First-principles data

r2SCAN+rVV10 run on one H2O molecule on free-standing graphene with a four-atom hole (one C and its three neighbours) (remark: r2SCAN+rVV10 missed its lab check on the few such cases measured; assumes that the spin changes freely) finished: barrier to pass through the sheet from its physisorption well = 2.97 eV